## PtNiAl2, (110) film, about 8 Å thick, with Ti for the outermost Al
DFT-PBEsol results
mean distance to the closest neighbouring atom: 2.532 Å
geometric thickness (center to center of the outermost atoms): 6.643 Å
first-neighbor distance from a substitutional site to the film's host atoms: 2.591 Å

## BiAuPd₂(110) surface [Fm-3m, cubic], d_slab = 4.6 Å
SCAN+rVV10 results
remark: doubtful: it includes the strain energy of another functional's geometry
surface energy γ: 1.05 J m⁻²

## TiZnSiO₅ [Cc, monoclinic], substitutional Sb impurity at the Si site, on 1 of 4 sublattice sites
DFT (LDA) results
net μ_spin per cell: 1 μ_B
largest local spin magnetic moment μ_spin: 0.201 μ_B

## Ni₅As [C2/m, monoclinic]
LDA (VWN) results
electronic DOS in a window of about ±0.4 eV centered on the Fermi energy: 1.291 states/eV per atom